Simulation summary

Formula & Symmetry & Functional & Density of states within about 0.4 eV of the Fermi energy [states/eV per atom] \\
\hline
orthorhombic LuScMn$_{4}$C$_{4}$ & F222, orthorhombic & SOGGA11 & 0.788 \\